Calculated properties

hexagonal Nb₅N₆(101̄0)/orthorhombic MgSiN₂(010) contact by r²SCAN+rVV10 with HSE06 band edges (remark: this method failed a lab check: a barrier's change between two metals on one substrate) => ΦBn 2.64 eV, ΦBp 2.95 eV